Computed values

r2SCAN+rVV10 gives a surface O atom (bonded to 2 Hf, and to C of the adsorbate; 0.8 Å below the adsorbate-free surface's top heavy atom) beside intact adsorbed HCHO on hydroxylated monoclinic HfO2(-111), with 2.3 terminal OH and 2.3 bridging OH per nm² (coverage 0.76 per nm²) (remark: a bond of the surface opens) a minimum bond distance r_min(O–Hf) of 2.14 Å, a max. O-Hf bond distance of 2.18 Å and an O–C(ads) bond length of 1.45 Å.